Cu$_{4}$AuSn in C2
functional: LDA
remark: doubtful
formation energy referenced to the R32 phases of Au$_{5}$Sn and Cu$_{5}$Sn: -15.57 meV per atom

Cu3Au2Sn in C2
functional: LDA
remark: doubtful
formation energy referenced to the R32 phases of Au$_{5}$Sn and Cu$_{5}$Sn: -8.300 meV per atom

Cu2Au3Sn in P1
functional: PET-OMAD-S (machine-learned potential)
remark: doubtful: the cell and its end members may not have kept one structure
formation energy referenced to the R32 phases of Au$_{5}$Sn and Cu$_{5}$Sn: -7.143 meV per atom